Computed values

stannite copper cadmium tin selenide (space group I-42m, No. 121) was studied in r2SCAN with spin–orbit coupling (remark: The undoped crystal's own electrons and holes change the coefficient by 10 μV/K or more up to 10¹⁹ per cm³ at 300 K, up to 10²⁰ at 600 K and up to 10²⁰ at 900 K, and the second set's often at heavier doping and lower temperature too. Those values, of which some even have their sign reversed, hang on the gap, and on giving electrons and holes the same relaxation time. r2SCAN can close a real gap), where its undoped carriers of each sign (300 K) equals 1.5e+18 per cm³, its undoped carriers of each sign (600 K) equals 6.7e+18 per cm³ and its undoped carriers of each sign (900 K) equals 1.8e+19 per cm³.
Within HSE06 with spin–orbit coupling, Cu2InBSe4 (space group I-4, No. 82) is found to have a undoped carriers of each sign (900 K) of 1.2e+15 per cm³.
PrCoAl4 (space group Pmma) was studied in hybrid DFT (HSE06), where its undoped carriers of each sign (300 K) equals 5.3e+20 per cm³, its undoped carriers of each sign (600 K) equals 6e+20 per cm³ and its undoped carriers of each sign (900 K) equals 7.3e+20 per cm³.
Within HSE06 with spin–orbit coupling, YAlC (space group Cmcm, No. 63) is found to have a undoped carriers of each sign (300 K) of 8.3e+20 per cm³, a undoped carriers of each sign (600 K) of 8.5e+20 per cm³ and a undoped carriers of each sign (900 K) of 8.8e+20 per cm³.
ordered WSe1.5S0.5 (space group P-6m2, No. 187) was studied in HSE06 with spin–orbit coupling, where its undoped carriers of each sign (600 K) equals 3.3e+16 per cm³ and its undoped carriers of each sign (900 K) equals 6.9e+17 per cm³.
Within r2SCAN with spin–orbit coupling, Sn2O(CN2) (space group Pccn) is found to have a undoped carriers of each sign (900 K) of 4e+15 per cm³.
Pd2As (space group Cmc2_1, No. 36) was studied in r2SCAN with spin–orbit coupling (remark: The undoped crystal's own electrons and holes change the coefficient by 10 μV/K or more up to 10²¹ per cm³ at 300 K, up to 10²¹ at 600 K and up to 10²¹ at 900 K, and the second set's often at heavier doping and lower temperature too. Those values, of which some even have their sign reversed, hang on the overlap, and on giving electrons and holes the same relaxation time. r2SCAN can close a real gap. HSE06 gives these bands no gap), where its undoped carriers of each sign (300 K) equals 1.2e+21 per cm³, its undoped carriers of each sign (600 K) equals 1.4e+21 per cm³ and its undoped carriers of each sign (900 K) equals 1.6e+21 per cm³.
Within r2SCAN with spin–orbit coupling, SrRh2Ge2 (space group I4/mmm, No. 139) (remark: The undoped crystal's own electrons and holes change the coefficient by 10 μV/K or more up to 10²¹ per cm³ at 300 K, up to 10²¹ at 600 K and up to 10²¹ at 900 K, and the second set's often at heavier doping and lower temperature too. Those values, of which some even have their sign reversed, hang on the overlap, and on giving electrons and holes the same relaxation time) is found to have a undoped carriers of each sign (300 K) of 4.1e+21 per cm³, a undoped carriers of each sign (600 K) of 4.1e+21 per cm³ and a undoped carriers of each sign (900 K) of 4.1e+21 per cm³.
FeOCl-type titanium nitride iodide was studied in r2SCAN with spin–orbit coupling (remark: The undoped crystal's own electrons and holes change the coefficient by 10 μV/K or more up to 10¹⁹ per cm³ at 300 K, up to 10²⁰ at 600 K and up to 10²⁰ at 900 K, and the second set's often at heavier doping and lower temperature too. Those values, of which some even have their sign reversed, hang on the gap, and on giving electrons and holes the same relaxation time. r2SCAN usually makes a gap too narrow. HSE06 gives these bands a gap of 0.47 eV), where its undoped carriers of each sign (300 K) equals 5e+18 per cm³, its undoped carriers of each sign (600 K) equals 1.8e+19 per cm³ and its undoped carriers of each sign (900 K) equals 4.3e+19 per cm³.
Within r2SCAN with spin–orbit coupling, BaLaAgSe3 (space group Cmcm) is found to have a undoped carriers of each sign (900 K) of 1.3e+15 per cm³.
SrCuSbOSe2 (space group P21/m) was studied in HSE06 with spin–orbit coupling, where its undoped carriers of each sign (900 K) equals 5e+15 per cm³.
CuCoZrS4 (space group Imma, No. 74) was studied in r2SCAN with spin–orbit coupling (remark: The undoped crystal's own electrons and holes change the coefficient by 10 μV/K or more up to 10¹⁸ per cm³ at 300 K, up to 10²⁰ at 600 K and up to 10²⁰ at 900 K, and the second set's often at heavier doping and lower temperature too. Those values, of which some even have their sign reversed, hang on the gap, and on giving electrons and holes the same relaxation time. r2SCAN usually makes a gap too narrow), where its undoped carriers of each sign (300 K) equals 1.8e+17 per cm³, its undoped carriers of each sign (600 K) equals 1.2e+19 per cm³ and its undoped carriers of each sign (900 K) equals 6.9e+19 per cm³.
Within r2SCAN with spin–orbit coupling, PbPdO2 (lead palladium oxide) (space group Imma, No. 74) (remark: The undoped crystal's own electrons and holes change the coefficient by 10 μV/K or more up to 10¹⁹ per cm³ at 300 K, up to 10²⁰ at 600 K and up to 10²⁰ at 900 K, and the second set's often at heavier doping and lower temperature too. Those values hang on the overlap, and on giving electrons and holes the same relaxation time. r2SCAN can close a real gap. HSE06 gives these bands a gap of 0.94 eV) is found to have a undoped carriers of each sign (300 K) of 1.2e+19 per cm³, a undoped carriers of each sign (600 K) of 3.5e+19 per cm³ and a undoped carriers of each sign (900 K) of 7.2e+19 per cm³.
Within r2SCAN with spin–orbit coupling, BaLaAgTe2S (space group Cmcm, No. 63) is found to have a undoped carriers of each sign (600 K) of 4.9e+14 per cm³ and a undoped carriers of each sign (900 K) of 4.9e+16 per cm³.
Sr2MgBiSb (space group Cmc21) was studied in r2SCAN with spin–orbit coupling (remark: The undoped crystal's own electrons and holes change the coefficient by 10 μV/K or more up to 10¹⁸ per cm³ at 900 K, and the second set's often at heavier doping and lower temperature too. Those values hang on the gap, and on giving electrons and holes the same relaxation time. r2SCAN usually makes a gap too narrow. HSE06 gives these bands a gap of 0.88 eV), where its undoped carriers of each sign (600 K) equals 1.9e+16 per cm³ and its undoped carriers of each sign (900 K) equals 4.6e+17 per cm³.
Within r2SCAN with spin–orbit coupling, Ru2Si3 (diruthenium trisilicide) (space group Pbcn, No. 60) (remark: The undoped crystal's own electrons and holes change the coefficient by 10 μV/K or more up to 10¹⁸ per cm³ at 900 K, and the second set's often at heavier doping and lower temperature too. Those values hang on the gap, and on giving electrons and holes the same relaxation time. HSE06 gives these bands a gap of 1.08 eV) is found to have a undoped carriers of each sign (600 K) of 8.9e+16 per cm³ and a undoped carriers of each sign (900 K) of 1.5e+18 per cm³.